Q: What does ωB97X-D3(BJ) give for the reactant complex of the gas-phase ligand exchange Ni(CH2CHCH2)Cp + Al(C2H5)3 → Ni(C2H5)Cp + Al(CH2CHCH2)(C2H5)2 (singlet spin state)?
A: The S − S(separated reactants) at 298 K and 1 bar is -202.9 J/(mol K), the C–Al distance for the extra bond between the two reactants is 2.82 Å, the Mayer bond order of the additional C–Al bond between the two reactants is 0.12 and the net Hirshfeld charge on the first reactant moiety is 0.21 e.